Simulation summary

formula & symmetry & system & theory & remark & ΔE relative to the Cm ordered structure (67% unlike pairs) [meV/atom] \\
\hline
MgCu$_2$SiSSe$_3$ & #1 & P1 order with 67% unlike pairs & SevenNet-l3i5 (machine-learned potential) & - & 9.435 \\
CuAg$_2$NbS$_3$Te & #9 & - & optPBE-vdW & doubtful: it includes the strain energy of another functional's geometry & 10.22 \\
MgAg$_2$SiTeSe$_3$ & #8 & Cm order with 50% unlike pairs & PBEsol0 & doubtful: it includes the strain energy of another functional's geometry & 108.7 \\
Li$_2$HgSiS$_3$Se & #8 & Cm order with 50% unlike pairs & DFT (PBEsol) & - & 8.932 \\
Mg$_2$AgGaTe$_3$Se & #8 & Cm order with 50% unlike pairs & r2SCAN meta-GGA & - & 18.52 \\
Cu2CdGeSeS3 & Cm, #8 & Cm site ordering, fraction of unlike pairs = 50% & r2SCAN meta-GGA & - & 22.94 \\
Cd$_3$AlGa$_2$Bi$_3$Te$_3$ & #8 & Cm order with 56% unlike pairs & r²SCAN+D4 & - & -0.191 \\
TaNb$_2$Se$_6$H$_3$ & #8 & Cm order with 33% unlike pairs & rVV10 & - & 0.381 \\
Li$_2$HgSiSSe$_3$ & #1 & P1 order with 50% unlike pairs & r2SCAN meta-GGA & - & 7.901 \\
Ag2HgSiSeTe3 & Cm & Cm order with 50% unlike pairs & HSE06 hybrid DFT & doubtful: it includes the strain energy of another functional's geometry & 86.80 \\
CuHg$_2$GaSe$_3$S & #9 & - & rev-vdW-DF2 & doubtful: it includes the strain energy of another functional's geometry & -2.834 \\
Cu$_2$CdSnS$_3$Se & #1 & - & r2SCAN meta-GGA & - & 4.030 \\
Ag2ZnSiSSe3 & Cm & Cm order with 50% unlike pairs & DFT (PBEsol) & - & -18.22 \\
MgHgZn$_2$TeSe$_3$ & #9 & - & HSE12s & doubtful: it includes the strain energy of another functional's geometry & -1.425 \\